Simulation summary

Task: estimate the PET-OMAD-S+D3(BJ) (machine-learned potential) result for monoclinic TeSe [P2] (remark: doubtful: it relaxed to a cell whose proportions differ from the given one's by over 8%).
Answer: Γ-point frequency of the computational cell's topmost phonon branch 182.6 1/cm and ΔE_mix vs. P3121 Te and P3121 Se 14.70 meV/atom

Q: What does PBE give for trigonal ordered Si0.25Ge0.75O2 [P3]?
A: The Γ-point frequency of the computational cell's topmost phonon branch is 1107 1/cm.